triclinic NiV₂O₆ was studied in r2SCAN+U, with HSE06's ε∞, where its highest phonon frequency at Γ with the non-analytical term correction equals 1038 cm⁻¹.
γ-Ni₂SiO₄ was studied in r2SCAN+U, with HSE06's ε∞, where its highest phonon frequency at Γ with the non-analytical term correction equals 948 cm⁻¹.